At the MACE-MPA-0 (machine-learned potential) level, Cr2CuTi6V6 in #69 (remark: doubtful: the cell and its end members may not have kept one structure) shows an energy of mixing from Ti2V2Cu and Ti2V2Cr in the I4/mmm structure of 3.295 meV/atom.